PBEsol run on TcMnIr₂ [Pmma] finished: theoretical density = 16.77 g/cc, DOS at EF = 0.59 per eV per atom
PBE+U run on MgFeO₂ [I4₁/amd] finished: theoretical density = 4.55 g/cc
r2SCAN run on YFe₄Ge₂ [P4₂/mnm] finished: theoretical density = 7.14 g/cc, signed distance to the hull of all other phases (positive above) = 65 meV per atom, E_coh per atom = 4.64 eV/atom, DOS at EF = 0.51 per eV per atom
r2SCAN run on Ti₂Ta₃Si₃ [P6₃/mcm] finished: theoretical density = 9.77 g/cc, signed distance to the hull of all other phases (positive above) = 47 meV per atom, E_coh per atom = 6.58 eV/atom, DOS at EF = 0.82 per eV per atom
PBE run on La5Tl3I [P63/mcm] finished: theoretical density = 7.90 g/cc, signed distance to the hull of all other phases (positive above) = 9 meV per atom, E_coh per atom = 3.71 eV/atom, DOS at EF = 1.09 per eV per atom
r2SCAN run on clinohedrite (CaZnSiO₄·H₂O) finished: theoretical density = 3.35 g/cc, signed distance to the hull of all other phases (positive above) = -11 meV per atom, E_coh per atom = 5.00 eV/atom [expt.: density = 3.33 g/cm³ (clinohedrite)]
r2SCAN run on Cu₃Co₂O₈ [R3m] finished: theoretical density = 5.45 g/cc, signed distance to the hull of all other phases (positive above) = 119 meV per atom, E_coh per atom = 4.14 eV/atom, DOS at EF = 0.17 per eV per atom
r2SCAN run on Ru₂HfSi [Fm3̄m] finished: theoretical density = 11.69 g/cc, signed distance to the hull of all other phases (positive above) = -82 meV per atom, E_coh per atom = 6.75 eV/atom
PBEsol run on MoTc₂Ga₂Ge₄ [I4mm] finished: theoretical density = 9.24 g/cc, DOS at EF = 0.18 per eV per atom
r2SCAN run on BaSrSnO₄ [C2/m] finished: theoretical density = 6.17 g/cc, signed distance to the hull of all other phases (positive above) = 14 meV per atom, E_coh per atom = 5.25 eV/atom
r2SCAN+rVV10 run on RbTlCl₄ [I4₁/a] finished: theoretical density = 3.76 g/cc, signed distance to the hull of all other phases (positive above) = 16 meV per atom, E_coh per atom = 2.83 eV/atom
r2SCAN+rVV10 run on Na₃Tl₂Bi₃ [Cmcm] finished: theoretical density = 7.42 g/cc, E_coh per atom = 2.19 eV/atom, DOS at EF = 0.259 per eV per atom
PBE run on ilmenite-type ZnSiO₃ finished: theoretical density = 5.04 g/cc, signed distance to the hull of all other phases (positive above) = 149 meV per atom, E_coh per atom = 5.12 eV/atom [expt.: density = 5.253 g/cm³ (ilmenite, X-ray density, powder X-ray diffraction)]
r2SCAN run on PbF₃ [R3̄] finished: theoretical density = 7.92 g/cc, E_coh per atom = 3.65 eV/atom
r2SCAN+rVV10 run on SnIF [Pnma] finished: theoretical density = 5.44 g/cc, signed distance to the hull of all other phases (positive above) = 24 meV per atom, E_coh per atom = 3.40 eV/atom
r2SCAN run on RbCo₂O₄ [P2₁/m] finished: theoretical density = 4.95 g/cc, signed distance to the hull of all other phases (positive above) = -56 meV per atom, E_coh per atom = 4.53 eV/atom, DOS at EF = 0.25 per eV per atom